Simulation summary

[r2SCAN] BaSbO3 (R-3): density = 6.68 g/cm³, cohesive energy = 4.82 eV/atom
[HSE06] Tl2Ca2O5 (C2/m), temperature: 300: lattice thermal conductivity in its best direction at 300 K by the Boltzmann equation in HSE06 = 2.93 W/(m K), mean lattice thermal conductivity with one isotope of each element at 300 K by the Boltzmann equation in HSE06 = 2.03 W/(m K), share of the heat-carrying phonons' scattering that is by four-phonon collisions at 300 K by the Boltzmann equation in HSE06 = 15.8 %, free path beyond which half of the heat is carried at 300 K by the Boltzmann equation in HSE06 = 6.2 nm, lattice thermal conductivity along a at 300 K by the Boltzmann equation in HSE06 = 1.73 W/(m K), lattice thermal conductivity along b at 300 K by the Boltzmann equation in HSE06 = 2.93 W/(m K)
[r2SCAN] hexagonal zirconium monoxide (P-62m): density = 6.92 g/cm³, energy above competing phases = -42 meV/atom, cohesive energy = 7.17 eV/atom, states at Fermi level = 0.02 per eV per atom
[HSE06+D3] GaAsHI (Pmn21): volume = 24.1 Å³/atom
[r²SCAN+rVV10] BeMgSe2 (I-42d): bulk modulus = 64 GPa
[DD-r²SCANH with spin-orbit coupling] NbTaBaNaO5N (P4mm): excess of the least direct gap over the band gap by DD-r2SCANH = 0.96 eV
[r2SCAN] CuCo4Nb3Ti2Ge5 (C2): calculated band gap = 1.10 eV
[r²SCAN+U] MgFeRhO4 (Imma), (001) surface: surface energy = 1.68 J/m2